Relaxed structures from a DFT study of a Si dangling bond (backed by two O and one Si) near the interface of SiO2 on Si(111)

They can include metastable forms and reference structures, such as a clean host or a free molecule. Learned potentials proposed many of the starting structures, and made any amorphous part.

A reaction's end (FH6O85Si182, net moment 1 μB), relaxed in r2SCAN:
274
Lattice="11.5491 0 0 0 13.3358 0 -0.2515 0.7446 30.4363" pbc="T T T"
Si 9.539 3.625 0.548
Si 7.61 0.2 0.636
Si 11.435 0.284 0.684
Si 1.955 3.451 0.722
Si 0.029 6.897 0.723
Si 3.747 6.935 0.729
Si 1.851 10.275 0.708
Si 5.605 10.331 0.684
Si 9.586 10.26 0.663
Si 3.778 0.388 0.764
Si 5.67 3.599 0.801
Si 7.614 6.852 0.84
Si 7.589 9.166 1.34
Si 7.643 2.462 1.38
Si 11.456 2.509 1.426
Si 1.846 12.521 1.421
Si 1.894 5.715 1.477
Si 9.608 5.805 1.476
Si 11.491 9.135 1.476
Si 3.75 9.154 1.514
Si 5.67 12.523 1.493
Si 9.539 12.472 1.468
Si 5.654 5.816 1.567
Si 3.817 2.499 1.737
Si 7.616 9.157 3.744
Si 7.644 2.471 3.773
Si 11.47 2.495 3.807
Si 1.871 5.772 3.842
Si 9.585 5.802 3.832
Si 11.477 9.14 3.829
Si 1.846 12.498 3.798
Si 5.689 12.499 3.849
Si 9.546 12.479 3.823
Si 5.681 5.82 3.901
Si 3.772 9.152 3.859
Si 3.79 2.487 4.028
Si 1.823 1.363 4.649
Si 9.553 1.369 4.601
Si 7.638 4.696 4.591
Si 11.487 4.694 4.642
Si 1.848 8.014 4.606
Si 9.533 8.041 4.588
Si 5.71 8.057 4.623
Si 3.758 11.384 4.624
Si 7.618 11.363 4.595
Si 11.476 11.372 4.6
Si 5.741 1.367 4.665
Si 3.776 4.718 4.72
Si 1.833 1.359 7.009
Si 5.728 1.362 7.011
Si 9.553 1.368 6.965
Si 3.781 4.712 7.048
Si 7.64 4.705 6.954
Si 11.486 4.701 6.992
Si 1.855 8.026 6.962
Si 9.546 8.04 6.962
Si 5.713 8.052 6.982
Si 3.769 11.378 6.986
Si 7.63 11.361 6.96
Si 11.474 11.371 6.961
Si 1.838 10.249 7.749
Si 7.642 0.239 7.769
Si 11.456 0.245 7.784
Si 3.779 0.263 7.783
Si 1.848 3.587 7.79
Si 5.726 3.594 7.765
Si 9.552 3.592 7.751
Si 3.782 6.942 7.776
Si 7.626 6.926 7.768
Si 11.477 6.931 7.756
Si 5.7 10.271 7.767
Si 9.553 10.259 7.763
Si 1.854 3.592 10.138
Si 5.735 3.595 10.111
Si 9.556 3.598 10.101
Si -0.057 6.932 10.118
Si 3.786 6.931 10.124
Si 7.629 6.931 10.137
Si 1.835 10.242 10.105
Si 5.705 10.269 10.126
Si 9.558 10.264 10.133
Si 7.636 13.575 10.121
Si 11.454 13.58 10.145
Si 3.781 0.263 10.152
Si -0.087 2.48 10.894
Si 3.803 2.512 10.894
Si 7.65 2.462 10.889
Si 1.867 5.815 10.92
Si 5.697 5.806 10.917
Si 9.568 5.824 10.887
Si -0.084 9.139 10.946
Si 3.769 9.154 10.885
Si 7.632 9.163 10.916
Si 1.841 12.458 10.887
Si 5.71 12.482 10.937
Si 9.53 12.475 10.966
Si -0.079 2.484 13.239
Si 3.821 2.54 13.242
Si 7.667 2.458 13.238
Si 9.589 5.828 13.235
Si 3.767 9.15 13.228
Si 1.834 12.441 13.235
Si 1.887 5.814 13.285
Si 5.694 5.796 13.279
Si -0.093 9.127 13.325
Si 7.639 9.167 13.278
Si 5.712 12.483 13.305
Si 9.507 12.483 13.342
Si 1.889 1.369 13.851
Si 7.67 4.692 13.939
Si 5.72 1.4 14.027
Si -0.047 4.702 14.035
Si 5.699 8.043 13.965
Si 3.771 11.356 14.031
Si 9.573 1.384 14.127
Si 1.871 8.032 14.071
Si 9.511 8.012 14.123
Si -0.117 11.366 14.072
Si 3.777 4.724 14.197
Si 7.593 11.351 14.199
Si 1.927 1.33 16.137
Si 7.699 4.658 16.253
Si 5.691 8.036 16.285
Si 5.717 1.414 16.371
Si -0.013 4.711 16.387
Si 1.891 8.037 16.429
Si 3.744 11.34 16.379
Si 11.373 11.351 16.43
Si 9.6 1.41 16.525
Si 9.48 7.941 16.511
Si 7.552 11.327 16.626
Si 3.779 4.729 16.65
Si 3.804 13.579 17.04
Si 1.821 3.44 17.149
Si 1.77 10.279 17.11
Si 0.058 13.61 17.064
Si 5.811 3.64 17.173
Si 7.461 6.79 17.161
Si -0.037 6.932 17.172
Si 7.604 13.642 17.187
Si 9.621 3.685 17.252
Si 3.853 7.042 17.34
Si 9.493 10.148 17.316
Si 5.558 10.154 17.294
H 3.757 13.616 18.52
O 0.536 13.779 18.648
O 6.964 6.465 18.724
O 1.655 10.339 18.743
O 7.407 0.537 18.812
O 1.554 2.985 18.766
O 6.172 3.873 18.777
O 9.758 3.939 18.889
O 4.163 7.455 18.929
O 5.242 9.87 18.911
O 9.562 9.909 18.962
Si 0.145 6.868 19.525
Si 1.192 1.597 19.566
H 2.223 4.262 19.719
Si 6.592 5.173 19.663
F 2.71 5.035 19.939
Si 4.539 8.739 19.874
O 7.994 11.66 20.045
O 10.211 6.338 20.057
O 0.568 8.341 20.136
Si 9.539 4.852 20.224
Si 1.615 9.598 20.17
Si 8.025 13.265 20.159
O 2.527 1.048 20.285
Si 8.914 10.372 20.371
O 9.532 13.797 20.35
O 7.948 4.886 20.497
O 3.135 9.199 20.539
O 0.12 1.914 20.722
O 5.349 5.406 20.67
O 7.997 9.248 21.075
O 5.533 8.509 21.154
O 1.132 10.698 21.244
Si 10.618 0.917 21.448
O 10.062 10.748 21.422
O 7.197 13.73 21.431
O 4.77 1.364 21.537
O 10.214 4.21 21.525
Si 3.174 1.428 21.711
Si -0.119 11.32 22.035
O -0.166 12.934 21.975
O 2.712 2.926 22.129
Si 6.711 9.186 22.061
Si 5.193 5.538 22.27
Si 6.037 0.875 22.402
O 9.983 1.825 22.637
O 1.375 6.807 22.563
O 6.31 10.667 22.586
O 6.638 6.125 22.685
O 3.942 6.469 22.744
Si 10.446 3.375 22.876
H 0.586 7.201 22.942
O 2.663 13.744 22.868
O 5.114 4.127 23.062
O 6.625 2.042 23.332
O 0.433 3.388 23.284
O 5.575 13.015 23.358
Si 2.006 3.375 23.525
O 7.08 8.443 23.475
Si 2.55 6.343 23.583
O -0.007 10.854 23.564
Si 6.043 11.579 23.891
O 2.462 4.806 24.046
Si 7.008 6.922 24.023
Si 6.002 3.292 24.119
O 9.703 4.074 24.112
Si 2.286 0.7 24.428
O 8.41 6.367 24.646
O 2.389 2.291 24.663
O 0.758 13.617 24.69
O 7.227 4.083 24.784
O 4.826 11.038 24.801
O 2.3 10.873 24.938
O 7.347 11.739 24.852
H 9.87 13.072 24.859
O 2.366 7.149 24.988
Si 0.717 10.585 24.971
Si 8.64 4.797 25.059
O 5.777 6.631 25.06
O 5.047 2.834 25.339
O 0.573 9.023 25.299
O 3.313 13.235 25.384
Si 3.55 11.645 25.586
Si 11.109 13.064 25.631
Si 1.474 7.935 26.081
O 0.025 11.558 26.062
Si 7.55 11.975 26.444
O 9.084 4.67 26.608
Si 5.725 6.258 26.641
O 7.533 13.545 26.822
Si 5.088 3.235 26.906
O 8.952 11.296 26.891
O 10.922 13.98 26.938
O 5.796 4.691 27.019
O 0.354 7.123 26.953
O 7.037 7.014 27.161
O 2.484 8.593 27.167
O 3.762 11.412 27.176
O 4.356 6.777 27.291
O 6.372 11.259 27.259
O 3.623 3.3 27.56
O 5.906 2.109 27.714
O 8.47 2.429 27.8
O 10.925 3.164 27.796
O 10.641 9.369 27.79
Si 7.304 1.348 27.946
O 1.551 1.764 27.909
Si 9.411 3.724 27.883
Si -0.05 1.666 28.033
Si 3.762 8.08 28.018
O 4.913 9.208 28.024
Si 5.029 10.817 27.997
O 9.475 7.046 28.083
Si 10.916 7.779 28.067
Si 9.319 10.268 28.083
O 8.075 9.233 28.241
Si 7.976 7.621 28.289
Si 2.683 2.625 28.675
O 9.215 4.449 29.324
O 7.323 0.72 29.433
O 11.068 1.085 29.477
O 0.021 7.602 29.526
O 3.357 7.701 29.524
O 9.475 11.105 29.453
O 5.074 11.345 29.514
O 3.512 1.569 29.598
O 1.987 3.808 29.562
O 7.284 7.215 29.674
H 1.619 10.971 29.652
H 5.253 4.362 29.756

A reaction's end (FH6O85Si182, net moment 1 μB), relaxed in r2SCAN:
274
Lattice="11.5491 0 0 0 13.3358 0 -0.2515 0.7446 30.4363" pbc="T T T"
Si 7.601 0.208 0.645
Si 9.526 3.632 0.561
Si 11.427 0.29 0.685
Si 1.941 3.462 0.734
Si 0.018 6.91 0.733
Si 3.742 6.939 0.736
Si 1.838 10.285 0.709
Si 5.594 10.345 0.682
Si 9.575 10.27 0.663
Si 3.768 0.399 0.776
Si 5.657 3.607 0.811
Si 7.6 6.862 0.837
Si 7.577 9.177 1.338
Si 7.63 2.47 1.389
Si 11.444 2.515 1.433
Si 1.836 12.529 1.428
Si 1.882 5.727 1.485
Si 9.594 5.817 1.477
Si 11.478 9.147 1.482
Si 3.739 9.164 1.509
Si 5.66 12.533 1.5
Si 9.53 12.48 1.473
Si 5.646 5.824 1.578
Si 3.803 2.509 1.748
Si 7.604 9.168 3.744
Si 7.631 2.479 3.782
Si 11.458 2.502 3.814
Si 1.86 5.783 3.85
Si 9.572 5.813 3.834
Si 11.464 9.151 3.834
Si 1.835 12.507 3.805
Si 9.536 12.489 3.829
Si 5.672 5.829 3.91
Si 3.761 9.162 3.857
Si 5.678 12.508 3.856
Si 3.778 2.496 4.038
Si 9.541 1.377 4.608
Si 7.629 4.705 4.597
Si 11.475 4.703 4.644
Si 1.837 8.026 4.609
Si 5.698 8.069 4.624
Si 9.521 8.052 4.588
Si 3.747 11.392 4.629
Si 7.607 11.371 4.598
Si 11.465 11.381 4.606
Si 1.811 1.371 4.656
Si 5.729 1.375 4.672
Si 3.765 4.728 4.726
Si 1.822 1.366 7.015
Si 5.717 1.37 7.018
Si 9.542 1.376 6.973
Si 7.631 4.713 6.96
Si 11.475 4.71 6.994
Si 1.845 8.037 6.966
Si 9.535 8.05 6.962
Si 5.702 8.063 6.982
Si 3.759 11.386 6.992
Si 7.619 11.369 6.964
Si 11.464 11.379 6.967
Si 3.771 4.721 7.053
Si 7.632 0.246 7.773
Si 3.768 0.27 7.787
Si 11.446 0.251 7.788
Si 1.839 3.595 7.788
Si 5.716 3.603 7.765
Si 9.544 3.599 7.754
Si 7.616 6.936 7.764
Si 11.466 6.941 7.753
Si 3.774 6.952 7.774
Si 1.829 10.258 7.755
Si 5.692 10.28 7.771
Si 9.543 10.268 7.763
Si 1.851 3.596 10.135
Si 5.732 3.6 10.109
Si 9.553 3.603 10.105
Si -0.063 6.941 10.114
Si 3.782 6.939 10.122
Si 7.622 6.938 10.131
Si 1.83 10.25 10.113
Si 5.703 10.275 10.13
Si 9.553 10.269 10.131
Si 7.629 13.579 10.126
Si 11.448 13.581 10.148
Si 3.775 0.267 10.156
Si -0.086 2.48 10.887
Si 3.801 2.516 10.887
Si 7.647 2.467 10.883
Si 1.863 5.821 10.902
Si 5.695 5.811 10.905
Si 9.562 5.832 10.875
Si -0.089 9.144 10.942
Si 3.767 9.16 10.881
Si 7.632 9.167 10.915
Si 1.837 12.466 10.893
Si 5.705 12.485 10.937
Si 9.525 12.476 10.963
Si -0.074 2.479 13.232
Si 3.828 2.542 13.236
Si 7.668 2.46 13.231
Si 9.578 5.836 13.221
Si 3.767 9.156 13.222
Si 1.83 12.445 13.245
Si 1.882 5.821 13.264
Si 5.702 5.806 13.265
Si -0.099 9.131 13.322
Si 7.642 9.172 13.279
Si 5.706 12.48 13.306
Si 9.503 12.481 13.339
Si 1.901 1.378 13.852
Si 7.671 4.691 13.93
Si 5.703 8.047 13.946
Si 5.727 1.398 14.014
Si -0.052 4.702 13.986
Si 1.871 8.036 14.043
Si 3.768 11.353 14.033
Si 9.579 1.382 14.104
Si 9.513 8.012 14.123
Si -0.117 11.367 14.069
Si 3.781 4.731 14.156
Si 7.593 11.352 14.195
Si 1.951 1.316 16.146
Si 7.703 4.657 16.248
Si -0.048 4.711 16.333
Si 5.704 8.043 16.264
Si 5.733 1.403 16.355
Si 1.895 8.035 16.399
Si 3.743 11.326 16.384
Si 11.38 11.35 16.428
Si 9.607 1.402 16.496
Si 9.467 7.946 16.519
Si 3.818 4.755 16.602
Si 7.556 11.325 16.623
Si 1.845 3.495 16.99
Si 0.062 13.614 17.034
Si 3.834 13.564 17.047
Si -0.04 6.924 17.131
Si 1.767 10.262 17.111
Si 5.818 3.623 17.152
Si 9.617 3.66 17.238
Si 7.45 6.783 17.165
Si 7.62 13.636 17.177
Si 3.863 7.059 17.309
Si 5.568 10.149 17.29
Si 9.5 10.158 17.319
H 3.801 13.597 18.527
O 0.561 0.482 18.629
O 6.919 6.459 18.726
O 1.617 10.262 18.749
O 7.448 0.553 18.806
O 1.483 3.073 18.799
O 6.133 3.859 18.768
O 9.777 3.887 18.888
O 4.142 7.427 18.922
O 5.258 9.838 18.909
O 9.584 9.935 18.974
H 1.363 3.882 19.347
Si 0.112 6.803 19.442
Si 1.189 1.568 19.602
Si 6.556 5.158 19.65
F 1.185 5.617 19.778
Si 4.551 8.71 19.865
O 10.253 6.252 20.064
O 0.667 8.171 20.12
O 7.98 11.67 20.064
Si 9.516 4.791 20.22
Si 1.622 9.505 20.164
Si 8.039 13.277 20.16
O 2.58 1.13 20.253
Si 8.9 10.378 20.371
O 9.557 13.78 20.372
O 7.926 4.87 20.464
O 3.154 9.177 20.54
O 5.306 5.362 20.673
O 0.141 1.897 20.759
O 7.986 9.233 21.042
O 5.538 8.469 21.15
O 1.08 10.559 21.252
O 7.217 13.784 21.42
Si 10.643 0.87 21.478
O 4.793 1.417 21.547
O 10.142 4.126 21.533
O 10.022 10.744 21.457
Si 3.201 1.486 21.708
O -0.106 12.882 21.929
Si 6.717 9.158 22.049
Si -0.128 11.265 22.039
O 2.717 2.98 22.119
Si 5.193 5.512 22.282
Si 6.05 0.881 22.405
O 1.381 6.801 22.601
O 6.319 10.635 22.584
O 10.035 1.761 22.688
O 6.643 6.099 22.669
O 3.94 6.443 22.754
O 2.656 13.785 22.829
Si 10.439 3.336 22.899
H 0.602 7.214 22.979
O 5.122 4.102 23.075
O 0.437 3.428 23.254
O 5.567 12.984 23.298
O 6.625 2.012 23.385
Si 2.004 3.395 23.531
O 7.107 8.412 23.453
Si 2.559 6.346 23.62
O -0.017 10.846 23.578
Si 6.045 11.566 23.875
Si 7.024 6.895 24.009
O 9.698 4.016 24.142
O 2.466 4.809 24.087
Si 5.999 3.276 24.151
Si 2.28 0.699 24.401
O 2.376 2.29 24.647
O 8.428 6.336 24.622
O 0.756 13.606 24.659
O 7.225 4.072 24.803
O 4.825 11.033 24.783
O 7.34 11.759 24.841
O 2.301 10.871 24.926
H 9.873 13.065 24.861
O 5.792 6.613 25.045
O 2.382 7.159 25.016
Si 0.719 10.583 24.981
Si 8.643 4.775 25.074
O 0.577 9.021 25.307
O 3.319 13.233 25.338
O 5.031 2.841 25.364
Si 3.553 11.645 25.571
Si 11.115 13.068 25.629
Si 1.475 7.94 26.105
O 0.038 11.566 26.069
Si 7.544 11.986 26.439
O 9.086 4.676 26.622
Si 5.731 6.268 26.637
O 7.52 13.554 26.821
O 10.938 0.664 26.922
Si 5.083 3.25 26.932
O 8.947 11.306 26.883
O 5.797 4.705 27.028
O 0.35 7.128 26.965
O 7.044 7.03 27.145
O 2.478 8.606 27.188
O 6.365 11.261 27.243
O 3.763 11.428 27.161
O 4.361 6.803 27.269
O 3.619 3.322 27.581
O 5.905 2.122 27.73
O 8.471 2.429 27.793
O 10.924 3.171 27.803
O 10.632 9.377 27.784
O 1.554 1.779 27.907
Si 9.409 3.726 27.898
Si 7.301 1.354 27.955
Si -0.046 1.674 28.036
Si 3.765 8.088 28.028
O 4.906 9.226 28.032
Si 5.024 10.834 27.997
O 9.468 7.056 28.092
Si 10.908 7.79 28.077
Si 9.312 10.28 28.081
O 8.068 9.245 28.234
Si 7.968 7.633 28.29
Si 2.676 2.639 28.691
O 9.202 4.45 29.333
O 7.323 0.725 29.438
O 9.467 11.117 29.449
O 11.068 1.083 29.473
O 0.016 7.622 29.534
O 3.371 7.686 29.526
O 5.071 11.371 29.507
O 3.504 1.581 29.607
O 1.97 3.818 29.572
O 7.262 7.229 29.667
H 1.6 10.986 29.652
H 5.239 4.372 29.765

A reaction's end (FH6O85Si182, net moment 1 μB), relaxed in HSE06:
274
Lattice="11.5491 0 0 0 13.3358 0 -0.2515 0.7446 30.4363" pbc="T T T"
Si 9.545 3.62 0.555
Si 7.608 0.209 0.655
Si 11.442 0.284 0.701
Si 1.96 3.454 0.745
Si 0.029 6.901 0.734
Si 3.752 6.935 0.737
Si 1.851 10.28 0.734
Si 5.602 10.332 0.696
Si 9.586 10.259 0.68
Si 3.779 0.394 0.789
Si 5.676 3.601 0.831
Si 7.619 6.856 0.859
Si 7.649 2.467 1.403
Si 11.461 2.509 1.443
Si 7.588 9.17 1.359
Si 1.85 12.523 1.446
Si 1.896 5.72 1.486
Si 9.612 5.802 1.486
Si 11.491 9.137 1.495
Si 3.749 9.153 1.527
Si 5.671 12.524 1.506
Si 9.54 12.474 1.475
Si 5.658 5.82 1.583
Si 3.821 2.503 1.76
Si 7.647 2.474 3.789
Si 11.472 2.496 3.819
Si 1.872 5.776 3.849
Si 9.587 5.801 3.84
Si 11.476 9.142 3.844
Si 7.616 9.16 3.758
Si 1.847 12.501 3.817
Si 9.547 12.482 3.829
Si 5.683 5.823 3.913
Si 3.774 9.153 3.87
Si 5.69 12.499 3.859
Si 3.791 2.489 4.047
Si 9.556 1.37 4.612
Si 7.64 4.699 4.599
Si 11.49 4.696 4.649
Si 1.849 8.016 4.614
Si 9.533 8.041 4.595
Si 5.711 8.06 4.635
Si 3.76 11.385 4.634
Si 7.62 11.366 4.604
Si 11.475 11.374 4.609
Si 1.823 1.365 4.662
Si 5.744 1.367 4.674
Si 3.777 4.722 4.728
Si 1.833 1.361 7.017
Si 5.729 1.363 7.016
Si 9.554 1.37 6.972
Si 7.64 4.708 6.958
Si 11.487 4.703 6.996
Si 1.854 8.028 6.967
Si 9.545 8.04 6.966
Si 5.713 8.054 6.989
Si 3.769 11.38 6.992
Si 7.63 11.363 6.965
Si 11.473 11.373 6.966
Si 3.78 4.715 7.053
Si 1.838 10.25 7.749
Si 7.643 0.241 7.771
Si 11.456 0.246 7.788
Si 3.779 0.265 7.785
Si 1.848 3.589 7.792
Si 5.726 3.596 7.764
Si 9.552 3.594 7.752
Si 3.782 6.944 7.778
Si 7.626 6.927 7.771
Si 11.476 6.933 7.758
Si 5.701 10.274 7.77
Si 9.553 10.26 7.764
Si 1.853 3.594 10.136
Si 5.734 3.597 10.107
Si 9.554 3.601 10.1
Si -0.058 6.934 10.116
Si 3.784 6.933 10.123
Si 7.627 6.932 10.136
Si 1.833 10.243 10.103
Si 5.704 10.272 10.125
Si 9.557 10.265 10.129
Si 7.635 13.577 10.12
Si 11.453 13.582 10.144
Si 3.78 0.265 10.15
Si -0.088 2.483 10.887
Si 3.803 2.514 10.889
Si 7.649 2.464 10.884
Si 1.865 5.817 10.914
Si 5.695 5.807 10.912
Si 9.567 5.826 10.884
Si -0.086 9.14 10.942
Si 3.767 9.157 10.879
Si 7.631 9.164 10.91
Si 1.839 12.459 10.882
Si 5.709 12.485 10.932
Si 9.529 12.476 10.96
Si -0.082 2.487 13.229
Si 3.821 2.543 13.234
Si 7.664 2.461 13.23
Si 9.586 5.831 13.23
Si 3.763 9.152 13.217
Si 1.832 12.443 13.226
Si 1.883 5.816 13.274
Si 5.691 5.797 13.27
Si -0.097 9.129 13.317
Si 7.637 9.168 13.267
Si 5.708 12.487 13.296
Si 9.504 12.485 13.332
Si 1.888 1.372 13.834
Si 7.667 4.694 13.929
Si 5.696 8.045 13.948
Si 5.718 1.403 14.021
Si -0.049 4.703 14.025
Si 3.769 11.358 14.019
Si 9.572 1.386 14.113
Si 1.867 8.033 14.056
Si 9.508 8.015 14.116
Si 11.429 11.368 14.061
Si 3.774 4.727 14.185
Si 7.59 11.353 14.18
Si 1.927 1.332 16.116
Si 7.693 4.659 16.241
Si 5.687 8.038 16.265
Si 5.716 1.417 16.364
Si -0.016 4.713 16.373
Si 1.884 8.038 16.41
Si 3.739 11.342 16.363
Si 11.367 11.354 16.416
Si 9.6 1.412 16.504
Si 9.472 7.946 16.503
Si 3.774 4.735 16.63
Si 7.545 11.33 16.598
Si 0.059 13.615 17.042
Si 3.801 13.581 17.021
Si 1.819 3.439 17.132
Si 7.453 6.791 17.145
Si 1.764 10.278 17.09
Si 5.803 3.647 17.161
Si 9.617 3.687 17.233
Si -0.043 6.934 17.155
Si 7.606 13.64 17.167
Si 3.85 7.05 17.32
Si 5.555 10.156 17.271
Si 9.481 10.157 17.301
H 3.745 13.618 18.499
O 0.543 13.785 18.622
O 1.563 2.979 18.747
O 6.951 6.466 18.703
O 1.651 10.327 18.72
O 7.422 0.52 18.791
O 6.152 3.886 18.763
O 9.752 3.94 18.867
O 4.165 7.469 18.903
O 5.249 9.873 18.887
O 9.534 9.94 18.946
Si 1.201 1.592 19.547
Si 0.157 6.857 19.506
Si 6.585 5.181 19.649
H 2.228 4.245 19.691
F 2.697 5.019 19.93
Si 4.546 8.748 19.852
O 10.232 6.319 20.046
O 0.586 8.328 20.113
Si 1.62 9.591 20.147
O 7.988 11.673 20.087
Si 9.537 4.846 20.204
Si 8.026 13.278 20.156
O 2.534 1.049 20.27
O 9.534 13.801 20.34
Si 8.908 10.379 20.37
O 7.948 4.897 20.466
O 3.144 9.209 20.512
O 0.13 1.895 20.706
O 5.356 5.407 20.675
O 5.536 8.518 21.135
O 7.995 9.249 21.065
O 1.133 10.688 21.218
Si 10.627 0.904 21.434
O 10.071 10.722 21.413
O 7.196 13.789 21.405
O 4.761 1.359 21.544
O 10.185 4.186 21.508
Si 3.166 1.423 21.704
Si -0.113 11.301 22.018
O -0.173 12.913 21.956
O 2.703 2.917 22.123
Si 6.717 9.172 22.055
Si 5.199 5.525 22.276
Si 6.033 0.875 22.397
O 10.002 1.808 22.628
O 1.391 6.82 22.573
O 6.316 10.637 22.611
O 6.644 6.099 22.695
O 3.954 6.456 22.764
Si 10.438 3.365 22.86
O 2.65 13.741 22.857
H 0.615 7.232 22.952
O 5.119 4.113 23.061
O 0.425 3.409 23.258
O 5.594 12.989 23.325
O 6.601 2.021 23.362
Si 1.993 3.372 23.512
O 7.103 8.414 23.453
O 0.016 10.834 23.544
Si 2.556 6.337 23.591
Si 6.047 11.568 23.898
O 2.456 4.797 24.036
Si 7.025 6.904 24.022
Si 5.994 3.286 24.133
O 9.692 4.046 24.101
Si 2.275 0.695 24.415
O 2.362 2.285 24.648
O 8.421 6.342 24.647
O 0.756 13.599 24.686
O 7.226 4.067 24.793
O 4.823 11.048 24.806
O 7.339 11.742 24.871
H 9.863 13.097 24.888
O 2.359 7.126 25.003
Si 0.722 10.574 24.96
O 2.301 10.873 24.952
Si 8.644 4.773 25.059
O 5.8 6.64 25.069
O 0.585 9.013 25.291
O 5.031 2.857 25.355
O 3.308 13.239 25.367
Si 3.548 11.655 25.589
Si 11.115 13.056 25.64
O 0.01 11.539 26.041
Si 1.469 7.923 26.087
Si 7.539 11.972 26.463
O 9.099 4.643 26.605
Si 5.733 6.269 26.648
O 7.518 13.537 26.849
Si 5.089 3.251 26.92
O 8.94 11.299 26.914
O 5.795 4.705 27.028
O 0.342 7.128 26.962
O 10.969 13.954 26.962
O 7.04 7.016 27.183
O 2.473 8.575 27.179
O 3.762 11.437 27.18
O 4.364 6.791 27.29
O 6.363 11.253 27.271
O 3.636 3.314 27.595
O 5.916 2.125 27.714
O 8.48 2.414 27.802
O 10.932 3.143 27.798
O 10.632 9.369 27.797
O 1.569 1.776 27.932
Si 9.422 3.706 27.887
Si 7.301 1.353 27.96
Si -0.027 1.656 28.049
Si 3.757 8.079 28.025
O 4.887 9.223 28.026
Si 5.016 10.827 28.007
O 9.473 7.048 28.097
Si 10.91 7.784 28.078
Si 9.313 10.267 28.097
Si 7.978 7.624 28.306
O 8.074 9.233 28.253
Si 2.693 2.636 28.703
O 9.229 4.423 29.331
O 7.312 0.748 29.454
O 11.096 1.085 29.496
O 0.009 7.615 29.539
O 3.373 7.696 29.534
O 9.475 11.089 29.473
O 5.07 11.339 29.526
O 3.512 1.579 29.629
O 1.995 3.816 29.589
O 7.295 7.226 29.695
H 1.614 10.985 29.679
H 5.266 4.361 29.788
